DFT results

We ran RPBE on diffusion of the Si self-interstitial along the (112)[1-10] symmetric tilt grain boundary in C11b WSi2 (remark: not checked against measurements) and found that its migration barrier in the easiest direction minus the bulk's, plus the segregation energy is -3.50 eV.